Calculated properties

Within PBEsol, a (001) film of BaSnBi2 (about 9 Å thick (on the ordered crystal's own axes), with P for the outermost Bi) (remark: doubtful: the cells may differ in a second way, such as a distortion that only some of them made, so their differences needn't come from the stated change) is found to have an out-of-plane distance between the outermost atoms of 6.262 Å.
Within r2SCAN+rVV10, the (1 0 0) surface plane of Sr2MnTeO6 (I4/m) (11.2 Å film) (remark: not the ground state) is found to have a maximum local spin moment of 3.337 μB.
Within PBEsol, Ni substituting for Co in CoPtF6 (R-3) (1 in 4) is found to have a substitutional energy of 0.16 eV.
Mg substituting for Na in NaAgF2 (R-3m) (1 in 7) was studied in LDA (remark: doubtful: it includes the strain energy of another functional's geometry), where its substitutional energy equals -1.90 eV.
Within optB88-vdW, RhNiCuGa (F-43m) is found to have an electronic DOS in a window of about ±0.2 eV centered on the Fermi energy of 0.332 states/eV per atom and a Fermi-surface average of v_F of 5.257 10⁵ m/s.
Zn_In in Hf5NbIn2 (C2/m) (1 in 8) was studied in HSEsol, where its electronic DOS in a window of about ±0.4 eV centered on the Fermi energy equals 0.624 states/eV per atom.
Within PET-OMat-S (machine-learned potential), neutral V_C in MgCo6GaC2 (Fm-3m) (40-atom cell, from the pure elements) is found to have a formation enthalpy of 0.92 eV.
Neutral V_Cu (7-fold site) in Ca3Cu7Zn2 (C2/m) (36-atom cell, from the pure elements) was studied in HSE06 (remark: doubtful: it includes the strain energy of another functional's geometry), where its formation enthalpy equals 0.81 eV.
Within r2SCAN+D3(BJ)-ATM, the (1 0 1) surface plane of Sc2BiO2 (I4/mmm) (3.5 Å film) is found to have a work function Φ of 3.75 eV.
The (1 0 0) surface plane of TiRh2Si (I4/mmm) (3.9 Å film) was studied in r2SCAN+SOC (remark: doubtful: it includes the strain energy of another functional's geometry), where its surface energy per unit area equals 2.19 J m⁻².
Within PET-OMAD-S (machine-learned potential), ordered Sr0.5Ca0.5Ga2 (F-43m) is found to have a bulk modulus of 50 GPa.
Fe2Co2Pd4AsP3 (Fmm2) was studied in r2SCAN, where its bulk modulus equals 183 GPa.
The (11-20) surface plane of VTi3C3N (R3m) (6.0 Å film) was studied in r2SCAN, where its surface energy per unit area equals 3.45 J m⁻².
Within PBEsol, CoCu2Al2 (I4mm) is found to have a lowest zone-center optical phonon frequency (negative if imaginary) of 140.6 cm⁻¹.
Within PBEsol, Si_Al (6-fold site) in Ba7Al13 (P-3m1) (1 in 26) is found to have an electronic DOS in a window of about ±0.4 eV centered on the Fermi energy of 0.471 states/eV per atom.
Neutral P_As (site 2 of 4) in Ga6PAs4Sb (Cm) (36-atom cell) was studied in HISS, where its calculated widest DOS gap near the Fermi level E_F equals 1.182 eV and its calculated energy gap between occupied and unoccupied states equals 1.182 eV.